* bare (001) surface of C54-TiSi2, C atom (bonded to 3 H and N) of intact adsorbed MeNH2, coverage 0.64 per nm²: PBEsol ΔSCF on r2SCAN+rVV10 geometries (remark: not checked against measurements; the thin slab distorts; the surface is metastable, as it has a lower form) core-level C 1s binding-energy shift (relative to C bonded to 3 H and N in gaseous MeNH2, after adding the adsorbate-free surface's work function) -1.23 eV
* baddeleyite (zirconium oxide), chlorine-silicon pair (Cl_O–Si_Zr), charge 0, spin 1/2, on the O site with 3 Zr at a mean 2.09 Å, about C1 symmetry, nucleus: Zr with 6 O at 2.11 to 2.30 Å and 1 Cl at 2.54 Å, with the most spin: r2SCAN on HSE06 geometries (remark: hardly checked against measurements for such a metal; this charge is never the stable one; the orbital term is left out, and may be large; the isotropic part lacks core polarization; in a test radical the isotropic part was over 25% off the all-electron value) Zr-91 spin-dipolar hyperfine constant A_dip (A∥ = A_iso + 2A_dip) -8.70 MHz
* Si0.5Ge0.5(100)-(2×1):Cl surface with one Cl bonded to each dimer atom, one impact of a neutral 25 eV Kr atom, incident along the normal, aimed at a point 0.1 Å from the highest Si atom, on a line that passes 0.64 Å from Cl 1.9 Å above the top and 0.10 Å from Si at the top, slab at 0 K, depths below the host's highest atom, negative above it: r2SCAN molecular dynamics (remark: one trajectory, not a mean) kinetic energy (KE) of the substrate atoms at a simulation time of 57.8 fs 16.06 eV, kinetic energy (KE) of the substrate atoms at a simulation time of 76.2 fs 13.50 eV, kinetic energy (KE) of the substrate atoms at a simulation time of 132.5 fs 6.25 eV, kinetic energy (KE) of the substrate atoms at a simulation time of 216.5 fs 5.40 eV, kinetic energy (KE) of the substrate atoms at a simulation time of 258.5 fs 5.65 eV, kinetic energy (KE) of the substrate atoms at a simulation time of 336.5 fs 5.39 eV
* amorphous SiO2 with 4.1 OH per nm², reaction O-H* + O-InEt2* → (O)2InEt* + C2H6 (later ligand exchange; following O-H* + InEt3 → O-InEt2* + C2H6; the grafted In is bonded to one O and one OH of the surface), 1.45 nm² cell: HSE06-D3(BJ)//r2SCAN+rVV10 with a CCSD(T) cluster correction (remark: not checked against measurements; one patch of a glass that a learned potential made) reaction energy to the separated products 0.02 eV, surface reaction energy before desorption of the gaseous product -0.25 eV, gaseous product desorption energy 0.27 eV